PBEsol ΔSCF on r2SCAN+rVV10 geometries run on pristine p(2×2)-reconstructed Ge(100) with buckled dimers, surface Ge atom (bonded to 3 Ge, and to C of the adsorbate; 0.5 Å below the adsorbate-free surface's top heavy atom; one of 2 alike) beside intact adsorbed C2H4, coverage 0.78 × 10¹⁴ cm⁻² (remark: a 3p hole stands in for the 3d one) finished: BE(Ge 3d5/2) relative to E_vac of the surface prior to adsorption (single-line experimental calibration) = 33.53 eV, Ge 3d5/2 BE shift from the substrate signal = -0.29 eV